Calculated properties

HSE06 predicts that a zirconium–lanthanum defect pair (Zr_Hf–La_Hf) in orthorhombic HfO2 (space group Pca21) (charge 0, spin 1/2, about C1 symmetry, nucleus: O with 3 Hf at 2.11 to 2.24 Å and 1 La at 2.43 Å, 4.66 Å from the atom with the most spin) (remark: a lower, rearranged state exists; the electron may be partly the host's own) has an isotropic ¹⁷O hyperfine coupling a of -3.76 MHz, an axial ¹⁷O hyperfine coupling b (A∥ = a + 2b) of -2.95 MHz, a quadrupole coupling eQVzz/h of ¹⁷O of -1.60 MHz, a field-gradient asymmetry η of 0.87, a net spin on the atom (in its Voronoi cell) of 0.017 electrons and a net s spin on the atom (in its PAW sphere) of 0.001 electrons.